Compound & Space group & expt. & Functional & Remark & E_f [eV/atom] \\
\hline
Ag₄Hg₂Si₂Te₅Se₃ & P1, No. 1 & - & DFT (LDA) & doubtful: it includes the strain energy of another functional's geometry & -0.10 \\
GePb₅C₂ & Pmm2, No. 25 & - & LAK & - & 0.88 \\
Y2Ga & I4/mmm & - & SCAN & - & -0.47 \\
IrNiCu & P3m1, No. 156 & - & DFT-PBEsol & - & 0.08 \\
Hf3Co & P4/mmm & - & RPA@PBEsol & doubtful: it includes the strain energy of another functional's geometry & -0.11 \\
Cu5In & P-62m & - & DFT-HSE06 & - & -0.02 \\
half-Heusler MgCuSb & F-43m & - & PET-OMat-S (machine-learned potential) & - & -0.26 \\
La₂Ni₂O₃N & Fmmm, No. 69 & - & DFT-r2SCAN & - & -2.02 \\
SnPt₂Se₆ & C2/m, No. 12 & - & optB88-vdW & doubtful: it includes the strain energy of another functional's geometry & -0.38 \\
BeZnGe₂N₄ & I4̄, No. 82 & - & DFT-PBEsol & - & -0.52 \\
Ti₄Pd & I4/mmm, No. 139 & - & rMS-RPBEl & - & -0.25 \\
Y₃ZnCu₂ & P4/mmm, No. 123 & - & r²SCAN+D3(BJ)+SOC & - & -0.28 \\
YCu₅ & F4̄3m, No. 216 & - & DFT-r2SCAN & - & -0.17 \\
YSi₂TaO₈ & I4̄m2, No. 119 & - & DFT-HSE06 & doubtful: it includes the strain energy of another functional's geometry & -3.13 \\
CuInTe2 & R3m & CuInTe2 (I-42d): formation enthalpy = -107.1 kJ/mol & DFT-HSE06 & doubtful: it includes the strain energy of another functional's geometry & -0.37 \\
AuCd-type NbPt & - & - & r²SCAN+rVV10 & - & -0.69 \\